Cd5 Se5 Sn1 Te1 (P3m1, No. 156); DFT (r2SCAN) (remark: doubtful); volume 24 Å^3/atom